formula; symmetry; system; theory; remark; electron effective mass [m₀]
ordered WS₁.₅Te₀.₅; No. 12; 2D form, 1 layer; GLLB-SC; -; 0.42
ordered BaAl₁.₅Ga₀.₅O₄; No. 143; -; GGA-PBEsol; -; 0.42
Sn2Pt2SSe7; Cm; sheet, 1 layer; rVV10; -; 0.49
NiV₂F₁₂; No. 2; 2D form, 1 layer; LDA+U; doubtful; 7.78